Computed values

- NaCl-type UAs: r2SCAN-L density of states within about 0.2 eV of the Fermi energy 1.659 states/eV per atom, mean carrier speed at the Fermi energy 1.333 10⁵ m/s, DOS spin polarization near E<sub>F</sub> 81.58 %, largest atomic spin magnetic moment 2.618 μB, energy difference ΔE with respect to the Pm-3m phase -189.7 meV atom⁻¹ [experiment: ordered moment = 1.93 μB (rock-salt, for U, antiferromagnetic phase between 66 and 128 K, neutron diffraction)]
- C11b Cr<sub>2</sub>Al, +1% uniaxial strain along [100]: HSE12 density of states within about 0.2 eV of the Fermi energy 0.394 states/eV per atom, mean carrier speed at the Fermi energy 5.599 10⁵ m/s
- Sc6FeAg2 (Amm2), -0.8% biaxial strain in the (010) plane: DFT-PBEsol density of states within about 0.2 eV of the Fermi energy 1.474 states/eV per atom, energy difference ΔE with respect to the unstrained lattice 0.534 meV atom⁻¹, mean biaxial stress (tension positive) -0.698 GPa
- Ru<sub>7</sub>Sn<sub>3</sub> (C2/m, #12): HSE12s density of states within about 0.2 eV of the Fermi energy 0.365 states/eV per atom
- CeCoAs<sub>2</sub> (P4/nmm, #129): PBEsol+SOC (remark: doubtful: the average over energy may be far from the value at the Fermi level itself, and can even change the other way) density of states within about 0.2 eV of the Fermi energy 1.167 states/eV per atom
- CrPd<sub>3</sub>Au (C2/c, #15), spins alternating (001) planes: DFT-PBEsol density of states within about 0.2 eV of the Fermi energy 0.950 states/eV per atom, largest atomic spin magnetic moment 3.013 μB, energy relative to the FM-initialized state -145.7 meV per Cr atom
- CoNi<sub>2</sub>Pb (P4/mmm, #123): optB88-vdW+SOC density of states within about 0.2 eV of the Fermi energy 0.956 states/eV per atom, largest atomic spin magnetic moment 0.822 μB, maximum absolute local orbital moment 0.077 μB
- BaAu<sub>2</sub> (P6/mmm, #191): OFR2 density of states within about 0.2 eV of the Fermi energy 0.319 states/eV per atom, mean carrier speed at the Fermi energy 6.753 10⁵ m/s
- BaGe<sub>2</sub> (P-3m1, #164), on the lattice of BaSi2: WC density of states within about 0.2 eV of the Fermi energy 0.112 states/eV per atom
- AgF<sub>2</sub> (Cmce, #64): rMGGAC (remark: doubtful: a missing or small moment may come from starting with too little spin, or none) density of states within about 0.2 eV of the Fermi energy 0.553 states/eV per atom
- YFe<sub>2</sub>GeP (I4mm, #107): AM05 density of states within about 0.2 eV of the Fermi energy 0.567 states/eV per atom
- NbSnS<sub>2</sub>Se<sub>2</sub> (C2/m, #12): r2SCAN+rVV10 density of states within about 0.2 eV of the Fermi energy 0.415 states/eV per atom